[r²SCAN's bands fitted to HSE06's (with spin-orbit coupling)] tetragonal LiI (P4/nmm), temperature: 300, bands: hse06, carriers: holes, doping: 19: band gap of the bands used, in HSE06 with spin-orbit coupling = 4.58 eV
[r²SCAN's bands fitted to HSE06's (with spin-orbit coupling)] rhombohedral In3AsTe3 (R3m), temperature: 300, bands: hse06, carriers: holes, doping: 19: band gap of the bands used, in HSE06 with spin-orbit coupling = 1.31 eV
[r²SCAN's bands fitted to HSE06's (with spin-orbit coupling)] tetragonal Sr2ZnN2 (I4/mmm), temperature: 300, bands: hse06, carriers: holes, doping: 19: band gap of the bands used, in HSE06 with spin-orbit coupling = 1.65 eV
[r²SCAN's bands fitted to HSE06's (with spin-orbit coupling)] monoclinic NaSbS2, temperature: 300, bands: hse06, carriers: holes, doping: 19: band gap of the bands used, in HSE06 with spin-orbit coupling = 1.51 eV
[r²SCAN's bands fitted to HSE06's (with spin-orbit coupling)] tetragonal ordered Cd0.8Zn0.2Te (I-4), temperature: 300, bands: hse06, carriers: electrons, doping: 19: band gap of the bands used, in HSE06 with spin-orbit coupling = 1.39 eV
[r²SCAN's bands fitted to HSE06's (with spin-orbit coupling)] trigonal Y2CI2 (P-3m1), temperature: 300, bands: hse06, carriers: electrons, doping: 19: band gap of the bands used, in HSE06 with spin-orbit coupling = 0.72 eV
[r²SCAN's bands fitted to HSE06's (with spin-orbit coupling)] YBiBr6 (P312), temperature: 300, bands: hse06, carriers: holes, doping: 19: band gap of the bands used, in HSE06 with spin-orbit coupling = 3.18 eV
[r²SCAN's bands fitted to HSE06's (with spin-orbit coupling)] InTiSbO6 (P42nm), temperature: 300, bands: hse06, carriers: holes, doping: 19: band gap of the bands used, in HSE06 with spin-orbit coupling = 3.75 eV
[r²SCAN's bands fitted to HSE06's (with spin-orbit coupling)] NbHS2 (P63/mmc), temperature: 300, bands: hse06, carriers: holes, doping: 19: band gap of the bands used, in HSE06 with spin-orbit coupling = 2.29 eV
[r²SCAN's bands fitted to HSE06's (with spin-orbit coupling)] rhombohedral Pb2TeI2 (R-3m), temperature: 300, bands: hse06, carriers: holes, doping: 19: band gap of the bands used, in HSE06 with spin-orbit coupling = 1.01 eV
[r²SCAN's bands fitted to HSE06's (with spin-orbit coupling)] monoclinic InTiTaO6 (Pc), temperature: 300, bands: hse06, carriers: holes, doping: 19: band gap of the bands used, in HSE06 with spin-orbit coupling = 4.15 eV
[r²SCAN's bands fitted to HSE06's (with spin-orbit coupling)] tetragonal Ga2GeI2 (I-4m2), temperature: 300, bands: hse06, carriers: holes, doping: 19: band gap of the bands used, in HSE06 with spin-orbit coupling = 1.50 eV